{"compound": "monoclinic K₂N₂Cl", "space_group": "C2/m, #12", "method": "PBEsol", "formation energy [eV/atom]": -0.89}